r2SCAN predicts that Hf [P63/mmc] has a ħω_max of 16 meV.
r2SCAN gives MgIn3 [Pm-3m] a ħω_max of 21 meV.